With r²SCAN+SOC, we obtain for the (110) surface of V4Mo5 [I4/mmm] (12.9 Å film) a surface formation energy of 2.85 J m⁻².
Calculations on a (100)-oriented surface of Y2RhSn intermetallic [P21/m] (t_film = 11.6 Å) with r2SCAN yield a surface formation energy of 1.08 J m⁻².